DFT results

At the PBEsol+D3 level, a sheet of BiSbTe3 shows a calculated widest gap near the Fermi level of 0.784 eV and a calculated gap between filled and empty levels of 0.784 eV.

According to PBEsol, the (001) surface plane of HfOS (hafnium oxysulfide) in No. 198 (11.3-Å-thick slab) has an ionization potential of 5.2 eV.

At the PBEsol level, the (100) surface plane of Ni2GeSi in No. 31 (6.7-Å-thick slab) shows a work function of 4.7 eV.

At the PBE level, Nb3Cr3Ga2 in R32 (remark: doubtful: it includes the strain energy of another functional's geometry) shows an energy of mixing from Cr3Ga and Nb3Ga in the Pm-3n structure of 69.83 meV/atom.

According to r2SCAN, Ti substituting for In in ScInN2 in P3m1 (16.7% Ti) has a calculated widest gap near the Fermi level of 1.884 eV and a calculated gap between filled and empty levels of 0.000 eV.

At the vdW-DF-cx level, a sheet of TiMoTe4 in No. 31 (2 layers thick) shows a density of states within about 0.2 eV of the Fermi level of 0.651 states/eV per atom.

According to AM05, Li2GaInO4 in No. 20 has a hole mass (harmonic mean over directions) of 1.399 m_e.

When Y2O3 (Ia-3) is measured, the electron affinity is 1.84 eV. At the PBEsol level, the (0001) surface plane of Y2O3 (yttrium oxide) in No. 167 (10.1-Å-thick slab) shows an electron affinity of 1.2 eV.

Experiment gives undoped MgO (Fm-3m) a band gap of 7.67 eV (ground-state structure, not zinc-blende; at Γ). According to HSE06@PBE, a neutral native O interstitial in B4 magnesium oxide (48-atom simulation cell) has a calculated widest gap near the Fermi level of 5.064 eV and a calculated gap between filled and empty levels of 5.064 eV.

According to PBE+D3(BJ), the (111) surface of cubic Ag2O in Pn-3m (8.1 Å film) has an ionization potential of 5.1 eV.

According to r2SCAN, neutral Si on the Sn site in GeSiCSn in No. 186 (32-atom simulation cell) has a mean outward shift of the defect site's first shell of neighbours of -0.208 Å and a largest shift of a host atom of 0.209 Å.

According to rev-vdW-DF2, NbMoS4 in P-6m2 (remark: doubtful) has a density of states within about 0.4 eV of the Fermi level of 0.360 states/eV per atom.

According to PBE, a (110) film of AlAs (aluminum arsenide) (~12 Å thick, outermost As replaced by P) has an ionization potential of 5.3 eV.

At the rev-vdW-DF2 level, a neutral vacancy on the Se sublattice (site 1 of 5) in Ge2InSbSe5 in No. 156 (36-atom simulation cell) shows a mean outward shift of the defect site's first shell of neighbours of 0.193 Å and a largest shift of a host atom of 0.401 Å.

According to PBEsol, the (001) surface of MnS2 in Fd-3m (7.0 Å film) has a density of states within about 0.2 eV of the Fermi level of 0.491 states/eV per atom, a spin polarisation near the Fermi level of 4.01 % and a largest spin moment on one atom of 2.510 μB.

According to PBE+D3(BJ), Ti2Te2P in No. 166 has a density of states within about 0.2 eV of the Fermi level of 0.456 states/eV per atom.

According to PBE, Co incorporated on the Cu sublattice in chalcopyrite copper gallium telluride in No. 122 (+1.6% (001) epitaxial strain, dopant fraction 1/8) has a net spin moment of the cell of 2.074 μB and a largest spin moment on one atom of 1.652 μB.

According to PBE, a neutral vacancy on the O sublattice (site 3 of 4) in MgCdZn4O6 in No. 10 (24-atom simulation cell) has a calculated widest gap near the Fermi level of 0.302 eV and a calculated gap between filled and empty levels of 0.302 eV.

At the PBEsol level, CoPd2Ni2 in I4mm shows a volume of 12 Å³ per atom.

At the MACE-MPA-0 (machine-learned potential) level, FePdNi2 in No. 139 shows an energy of formation of 0.0 eV per atom.

Experimentally, bulk TlBi2 (P6/mmm) has a band gap of 0 eV (a metal, no gap). According to r2SCAN, the (11-20) surface plane of TlBi2 in No. 191 (8.6-Å-thick slab) has a calculated band gap of 0.0 eV.

At the WC level, a neutral vacancy on the Bi sublattice in Bi2O2Se (bismuth oxyselenide) in No. 139 (25-atom simulation cell) (remark: doubtful: the moment doesn't fit the electron count, so bands are partly filled on this k-mesh) shows a net spin moment of the cell of 1.244 μB and a largest spin moment on one atom of 0.184 μB.

At the r2SCAN level, Sb4S3Te3 in P21/m (remark: doubtful: it includes the strain energy of another functional's geometry) shows an energy of formation of -0.2 eV per atom.

At the TPSS level, the neutral O interstitial in epsilon-triiron nitride (24-atom simulation cell) shows a density of states within about 0.4 eV of the Fermi level of 0.816 states/eV per atom, a spin polarisation near the Fermi level of -37.14 %, a net spin moment of the cell of 37.88 μB and a largest spin moment on one atom of 2.394 μB.

According to revPBE, the (010) surface plane of MoPt2-type VPt2 in No. 71 (3.8-Å-thick slab) has a work function of 5.4 eV.

At the r2SCAN level, Mg3SSe2 in P-3m1 shows a lattice constant a of 3.800 Å, a lattice constant c of 9.310 Å, a density of 3.749 g/cm³, a mean distance to the nearest neighbour of 2.676 Å and a shortest distance between two atoms of 2.643 Å.

At the HSE06 level, the (11-20) surface plane of Na6SbBi in No. 187 (10.7-Å-thick slab) shows an electron affinity of 2.9 eV.

At the PBE level, Hf4AuCu in C2/m shows a density of states within about 0.2 eV of the Fermi level of 0.493 states/eV per atom.

At the LDA level, a (110) film of GaSb (gallium antimonide) (~9 Å thick, outermost Sb replaced by As) shows an ionization potential of 4.9 eV.

At the PBE+D3(BJ) level, a sheet of Al2SbAs in No. 99 (1-layer slab) (remark: doubtful) shows an ionization potential of 4.6 eV.

According to PBEsol, Sn incorporated on the Sc sublattice in ScIn2AlO6 in No. 146 (1 out of 4) has a substitution energy of 5.9 eV.

At the PBE+D3(BJ) level, S incorporated on the Cl sublattice in CsCl (cesium chloride) in No. 65 (biaxial ε_∥ = -3% on (110), 25% S) shows a net spin moment of the cell of 1 μB and a largest spin moment on one atom of 0.534 μB.